{"compound": "Sc2AlN3(0 0 1) surface", "space_group": "Cmcm, #63", "system": "8.7 Å thick film", "method": "LDA", "surface energy [J/m2]": 1.3}
{"compound": "Pt2Mo-type VNi2", "space_group": "Immm", "system": "(001) surface, 11.1 Å film", "method": "MEAM (force field)", "surface energy [J/m2]": 2.4}
{"compound": "KMo3S3(0001) surface", "space_group": "P63/m, #176", "system": "4.4 Å thick film", "method": "LDA", "surface energy [J/m2]": 1.2}
{"compound": "PbSi3C4(11-20) surface", "space_group": "P3m1, #156", "system": "4.8 Å thick film", "method": "PET-OMat-S (machine-learned potential)", "surface energy [J/m2]": 1.6}
{"compound": "D023 ZrAl3", "space_group": "I4/mmm", "system": "(100) surface, 6.0 Å film", "method": "EAM (force field)", "surface energy [J/m2]": 1.0}
{"compound": "chalcopyrite MgSiN2(1 1 0) surface", "system": "9.8 Å thick film", "method": "TPSS", "remark": "doubtful: it includes the strain energy of another functional's geometry", "surface energy [J/m2]": 2.1}
{"compound": "CdHgS2", "space_group": "P3m1", "system": "(11-20) surface, 6.3 Å film", "method": "GGA-PBE", "surface energy [J/m2]": 0.2}
{"compound": "ZrNb3(1 0 0) surface", "space_group": "Cmmm, #65", "system": "11.5 Å thick film", "method": "rev-vdW-DF2", "remark": "doubtful: it includes the strain energy of another functional's geometry", "surface energy [J/m2]": 2.2}
{"compound": "PdNi(11-20) surface", "space_group": "R-3m, #166", "system": "6.7 Å thick film", "method": "PET-OMat-S (machine-learned potential)", "surface energy [J/m2]": 1.7}
{"compound": "InScN2", "space_group": "P3m1", "system": "(11-20) surface, 3.5 Å film", "method": "GGA-PBEsol", "surface energy [J/m2]": 1.4}
{"compound": "NbP(1 1 0) surface", "space_group": "I41md, #109", "system": "3.5 Å thick film", "method": "GGA-PBE", "remark": "doubtful: it includes the strain energy of another functional's geometry", "surface energy [J/m2]": 2.1}
{"compound": "ordered NiGe0.5Si0.5(1 1 0) surface", "space_group": "Pmm2, #25", "system": "4.6 Å thick film", "method": "PET-OMat-S (machine-learned potential)", "surface energy [J/m2]": 0.8}
{"compound": "Hf2Cd", "space_group": "I4/mmm", "system": "(001) surface, 20.6 Å film", "method": "MACE-MPA-0 (machine-learned potential)", "surface energy [J/m2]": 2.5}
{"compound": "CuPt-type GaAs0.5Sb0.5(11-20) surface", "system": "4.2 Å thick film", "method": "SevenNet-l3i5 (machine-learned potential)", "surface energy [J/m2]": 0.4}
{"compound": "TiMo(1 0 0) surface", "space_group": "Cmmm, #65", "system": "11.1 Å thick film", "method": "SevenNet-l3i5 (machine-learned potential)", "surface energy [J/m2]": 2.1}
{"compound": "NiCuAl3(11-20) surface", "space_group": "P3m1, #156", "system": "4.1 Å thick film", "method": "GGA-PBEsol", "surface energy [J/m2]": 1.6}
{"compound": "ordered NiSb0.5As0.5(11-20) surface", "space_group": "P-6m2, #187", "system": "11.3 Å thick film", "method": "MACE-MPA-0 (machine-learned potential)", "surface energy [J/m2]": 0.9}
{"compound": "GdZn", "space_group": "Pm-3m", "system": "(110) surface, 5.0 Å film", "method": "GGA-PBEsol", "surface energy [J/m2]": 1.1}
{"compound": "rocksalt TaC(0 0 1) surface", "system": "6.7 Å thick film", "method": "WC", "remark": "doubtful: it includes the strain energy of another functional's geometry", "surface energy [J/m2]": 1.8, "measured": "TaC (phase not stated): mean surface energy = 1.29 J/m² (1373 K)"}
{"compound": "GeTiO4", "space_group": "Cmmm", "system": "(100) surface, 12.8 Å film", "method": "rigid-ion Morse (force field)", "surface energy [J/m2]": 1.8}
{"compound": "Ta2VC3", "space_group": "Immm", "system": "(001) surface, 9.3 Å film", "method": "GGA-PBE", "surface energy [J/m2]": 3.4}
{"compound": "ordered PbS0.8Se0.2(1 0 0) surface", "space_group": "Immm, #71", "system": "4.3 Å thick film", "method": "GGA-PBE", "surface energy [J/m2]": 0.2}
{"compound": "ordered Mg0.5Hg0.5S(11-20) surface", "space_group": "R3m, #160", "system": "8.3 Å thick film", "method": "PET-OMat-S (machine-learned potential)", "surface energy [J/m2]": 0.3}
{"compound": "Ru2IrAg", "space_group": "Pmmm", "system": "(110) surface, 4.5 Å film", "method": "GGA-PBE", "surface energy [J/m2]": 1.7}
{"compound": "Si2N2O(0 1 0) surface", "space_group": "Cmc21, #36", "system": "8.3 Å thick film", "method": "GGA-PBEsol", "surface energy [J/m2]": 2.2}
{"compound": "RuCoSi2(0 0 1) surface", "space_group": "P21, #4", "system": "13.7 Å thick film", "method": "r²SCAN", "remark": "doubtful: it includes the strain energy of another functional's geometry", "surface energy [J/m2]": 2.2}
{"compound": "GeZrO4(1 0 0) surface", "space_group": "Cmmm, #65", "system": "9.8 Å thick film", "method": "MACE-MPA-0+D3(BJ) (machine-learned potential)", "surface energy [J/m2]": 1.1}
{"compound": "ZrTi2N3(0 1 0) surface", "space_group": "Immm, #71", "system": "8.8 Å thick film", "method": "GGA-PBE", "surface energy [J/m2]": 1.3}
{"compound": "SnSe2(1 1 0) surface", "space_group": "I-42d, #122", "system": "22.3 Å thick film", "method": "PBE+D3(BJ)", "remark": "doubtful: it includes the strain energy of another functional's geometry", "surface energy [J/m2]": 0.6}
{"compound": "NbSiC2", "space_group": "P63mc", "system": "(10-10) surface, 13.7 Å film", "method": "GGA-PBEsol", "remark": "doubtful: it includes the strain energy of another functional's geometry", "surface energy [J/m2]": 1.7}
{"compound": "RuCu2Al6(10-10) surface", "space_group": "P-3m1, #164", "system": "7.1 Å thick film", "method": "r²SCAN", "remark": "doubtful: it includes the strain energy of another functional's geometry", "surface energy [J/m2]": 1.6}
{"compound": "Al5GaN6(10-10) surface", "space_group": "P31m, #157", "system": "9.4 Å thick film", "method": "SevenNet-l3i5 (machine-learned potential)", "surface energy [J/m2]": 2.2}